Simulation summary

- amorphous oxide of In and Ga in the atomic ratio 1:1, O atom (bonded to 3 Ga; 3.20 Å from the defect) at an O vacancy holding one H (charge -1; as H on metal; the missing O was bonded to 2 In and 1 Ga; nearest metals Ga at 1.5 Å, In at 1.8 Å, In at 2.3 Å, Ga at 3.0 Å and Ga at 3.3 Å): LAK on r²SCAN geometries (remark: such values missed their lab check; a learned potential made the glass; it may ionize in a larger cell; metals trap two of the electrons, and in HSE06 such forms are almost never as stable as charge +1) electric quadrupole coupling constant C_Q of the O-17 nucleus 4.72 MHz
- amorphous oxide of In and Zn in the atomic ratio 5:1, O atom (bonded to 3 In and 1 Zn at 2.06 to 2.25 Å), defect-free, quenched sample 5: LAK on r²SCAN geometries (remark: such values missed their lab check; a learned potential made the glass) electric quadrupole coupling constant C_Q of the O-17 nucleus -3.43 MHz
- amorphous oxide of In and Ga in the atomic ratio 1:5, O atom (bonded to 3 Ga at 1.82 to 2.08 Å), defect-free, quenched sample 6: r²SCAN with semicore states (remark: such values missed their lab check; a learned potential made the glass) electric quadrupole coupling constant C_Q of the O-17 nucleus 6.41 MHz
- amorphous indium gallium zinc oxide with an atomic ratio of In:Ga:Zn = 5:1:6, O atom (bonded to 4 In; 2.61 Å from the defect) at an O vacancy holding one H (charge -1; as H on metal; the missing O was bonded to 4 In; nearest metals In at 1.5 Å, In at 2.1 Å, In at 2.2 Å, In at 2.5 Å and Zn at 3.7 Å): HSE06 on r²SCAN geometries (remark: such values missed their lab check; a learned potential made the glass; it may ionize in a larger cell; metals trap two of the electrons, and in HSE06 such forms are almost never as stable as charge +1) electric quadrupole coupling constant C_Q of the O-17 nucleus 2.63 MHz